Computed values

- bct Sn (I4/mmm), neutral C interstitial defect (C(i)), supercell size: 32 atoms: PBE+D3 (remark: doubtful: the k-mesh, or the interpolation on it, may be too coarse) DOS near EF (about ±0.4 eV) 0.561 states/eV per atom
- InTe (Fm-3m), neutral Te vacancy, 32-atom cell: DFT (PBEsol) DOS near EF (about ±0.4 eV) 0.390 states/eV per atom
- rock salt YAs (Fm-3m), neutral Y self-interstitial (Y(i)), supercell size: 32 atoms: LAK DOS near EF (about ±0.4 eV) 0.200 states/eV per atom
- trigonal Ge2PbC3 (P3m1), Sn dopant on a Ge site (Sn(Ge)) (site 2 of 2), 1 in every 8 substituted: r2SCAN meta-GGA DOS near EF (about ±0.4 eV) 0.141 states/eV per atom
- TaNbSe2Te2 (P-6m2), neutral Te vacancy, 24-atom cell: PBE+D3(BJ) (remark: doubtful) DOS near EF (about ±0.4 eV) 0.698 states/eV per atom
- orthorhombic HfZr3N4 (Fmmm): r2SCAN+rVV10 DOS near EF (about ±0.4 eV) 0.298 states/eV per atom
- Ti4MoN5 (C2/m), C substituting for N (next to 2 Mo and 4 Ti), 1 in 15: DFT (PBEsol) DOS near EF (about ±0.4 eV) 0.398 states/eV per atom
- PtCu2 (Immm): revPBE DOS near EF (about ±0.4 eV) 0.466 states/eV per atom
- hexagonal NbWSe4 (P-6m2): SCAN DOS near EF (about ±0.4 eV) 0.376 states/eV per atom
- W3MoGeSi7 (Cm): DFT (PBEsol) DOS near EF (about ±0.4 eV) 0.140 states/eV per atom
- tetragonal GaSb (I-4m2): DFT-LDA DOS near EF (about ±0.4 eV) 0.418 states/eV per atom
- Ru2IrAg (Pmmm): DFT (PBE) DOS near EF (about ±0.4 eV) 1.213 states/eV per atom
- orthorhombic Ta4Nb4SiCN4 (C222): DFT (PBEsol) DOS near EF (about ±0.4 eV) 0.426 states/eV per atom, ΔE_mix vs. I-4m2 Ta2Nb2CN2 and I-4m2 Ta2Nb2SiN2 -8.147 meV per atom
- monoclinic OsFe2NiB4 (Pm): DFT (PBE) DOS near EF (about ±0.4 eV) 0.586 states/eV per atom, spin polarization near the Fermi level -38.57 %, maximum site-projected spin moment 1.444 Bohr magnetons, ΔE_mix vs. Pm OsFe3B4 and Pm OsNi3B4 -13.38 meV per atom
- tetragonal Hf2GaSb3 (P-4m2): PBEsol+SOC DOS near EF (about ±0.4 eV) 0.387 states/eV per atom
- Zr2S3Te (P3m1), neutral Te vacancy, 24-atom cell: r2SCAN meta-GGA (remark: doubtful) DOS near EF (about ±0.4 eV) 0.339 states/eV per atom